First-principles data

Mo at the Si site of the Σ5 (310) symmetric tilt grain boundary about [001] in fluorite CoSi₂, 1.12 solute atoms per nm²; r2SCAN (remark: not checked against measurements; a lower structure may exist); segregation energy from the same sort of site in bulk CoSi2 (negative if bound) (most stable site) -0.90 eV